- cubic AlRu (Pm-3m), step running parallel to [011] on Al-terminated (100) terraces, unreconstructed, one layer high, from the vicinal (2 -1 1) surface with terraces 4.2 Å wide, second lowest-energy edge termination in PBEsol at midway chemical potentials, whose least coordinated atom is Al with 4 neighbours, with 1 more Al atom per period than the crystal and its terraces would have: PBEsol (remark: such dipoles came out smaller than the few measured ones) step dipole moment per repeat unit (positive when it reduces the work function) -0.500 D
- the gas-phase reaction AlH2(OMe) → AlH + MeOH: PBE0-D3(BJ) magnitude of the imaginary frequency at the transition state 1492 1/cm, interatomic distance between aluminum and hydrogen in the transition state, for the bond that breaks 1.725 Å, interatomic distance between aluminum and oxygen in the transition state, for the bond that breaks 1.837 Å, length of the incipient O-H bond at the first-order saddle point 1.303 Å